La4Cu2O in I4/mmm by HSE06 hybrid DFT (remark: doubtful: it includes the strain energy of another functional's geometry) → formation energy -0.9 eV per atom
NiAu2Sn4 in C2/m by DFT (PBEsol) → formation energy -0.2 eV per atom
Cs2LiSb in Cmcm by r2SCAN meta-GGA → formation energy -0.6 eV per atom
AgGe2As3 in Cc by SevenNet-0 (machine-learned potential) → formation energy 0.0 eV per atom